{"formula": "Nb1 Ru7", "sg": "Fmm2", "xc": "PBEsol", "resistivity ρ at 300 K [μΩ cm]": 17.8}
{"formula": "MgHg2Se3", "sg": "P63mc", "xc": "rSCAN", "average volume per atom [Å3/atom]": 28.5}
{"formula": "Al1 Ga3 N1 P3", "sg": "Amm2", "xc": "r2SCAN", "remark": "without LO-TO splitting", "highest phonon wavenumber at q = 0 (without LO–TO splitting) [1/cm]": 473}
{"formula": "Cu1 Hf1 Sn1", "sg": "P4/nmm", "xc": "HSE06", "theoretical energy band gap [eV]": 0.00}